Hf5Al [P-62m] by DFT (PBEsol) -> average DOS within approximately ±0.4 eV of the Fermi level 0.781 states/eV per atom
BaMgS₂O₈ [R3̄, No. 148], niobium replacing sulfur, site fraction 1/8 by DFT (r2SCAN) -> net magnetic moment of the simulation cell (spin only) 1 μ_B, largest on-site spin moment 0.245 μ_B